DFT results

crystal	system	method	remark	initial-state contribution to the Ga 1s binding energy shift from the average over Ga atoms in the defect-free film [eV]	initial-state Ga 1s core-level shift (CLS) from the same atom's binding energy in the pristine structure [eV]
InGaZnO4 with an amorphous structure	Ga atom (bonded to 4 O; 3.52 Å from the defect) at an O vacancy (charge 0; the missing O was bonded to 1 Ga and 2 Zn; nearest metals Zn at 1.8 Å, Zn at 2.4 Å, Ga at 3.5 Å, Zn at 3.6 Å and Zn at 3.6 Å)	r2SCAN	not checked against measurements; a learned potential made the glass; it may ionize in a larger cell; includes a lasting rearrangement of the glass; with the core hole its sign may differ	-0.38	-0.24